Calculated properties

monoclinic Cs2RbTl3I6 (C2/m) by vdW-DF-C09 (remark: doubtful) → hole mass (harmonic mean over directions) 2.676 m_e
triclinic C7H7BrN2S (P-1), at a pressure of 2 GPa by SCAN+rVV10 → hole mass (harmonic mean over directions) 2.393 m_e
Cs3Ag3As2 (R-3m) by DFT (r2SCAN) → hole mass (harmonic mean over directions) 1.023 m_e
monoclinic KLiZn3O4 (Cm), ε_biax = +0.5% in the (001) plane by DFT (r2SCAN) → hole mass (harmonic mean over directions) 1.134 m_e, energy relative to the unstrained cell 0.154 meV/atom, mean in-plane stress, positive in tension 0.695 GPa